First-principles data

Task: estimate the transition-state theory on r2SCAN+rVV10 result for methoxo(methyl)bis(methylcyclopentadienyl)hafnium adsorbed on a full inhibitor layer of acetylacetone (enol) (bound by Hacac → C5H7O2* + ½ H2; 2.5 per nm²) on clean ruthenium (0001) surface (1.57 nm² surface unit cell, gas-phase pressure of 10 Pa) (remark: not checked against measurements; with estimated vibrations).
Answer: log10 of the equilibrium fractional coverage of the molecular (non-dissociated) precursor state at 250 °C, ignoring its reactions -6.1

Q: What does transition-state theory on optB88-vdW//r2SCAN+rVV10 give for MoCl5 adsorbed on a full inhibitor layer of (dimethylamino)trimethylsilane (bound by SiMe3(NMe2) → SiC3H9* + C2H6N*; 0.7 per nm²) on dried amorphous SiO2, with strained, exposed Si and 1.4 free OH per nm² (1.45 nm² cell, gas at 10 Pa) (remark: not checked against measurements; one patch of a glass that a learned potential made; the slab has a lower form; with estimated vibrations)?
A: The log10 of the equilibrium fractional coverage of the molecular (non-dissociated) precursor state at 400 °C, ignoring its reactions is -5.1.

Task: estimate the transition-state theory on r2SCAN+rVV10 result for tricarbonyl(2,3-dimethylbutadiene)ruthenium adsorbed on a full inhibitor layer of acetylacetone (enol) (bound by Hacac + NH2* → C5H7O2* + NH3; 3.4 per nm²), less one molecule per cell, on a-Si3N4 surface bearing 4.3 NH2 groups and 4.3 NH groups per nm² (1.16 nm² surface unit cell, gas-phase pressure of 10 Pa) (remark: not checked against measurements; one patch of a glass that a learned potential made; the slab has a lower form; with estimated vibrations).
Answer: log10 of the equilibrium fractional coverage of the molecular (non-dissociated) precursor state at 250 °C, ignoring its reactions -7.9

Q: What does transition-state theory on rev-vdW-DF2//r2SCAN+rVV10 give for MoOCl4 adsorbed on a full inhibitor layer of butanethiol (bound by BuSH → C4H9* + S* + ½ H2; 2.7 per nm²) on bare W(110) (1.48 nm² cell, gas at 10 Pa) (remark: not checked against measurements; the inhibitors move aside, over an unknown barrier; with estimated vibrations)?
A: The log10 of the equilibrium fractional coverage of the molecular (non-dissociated) precursor state at 400 °C, ignoring its reactions is -0.2.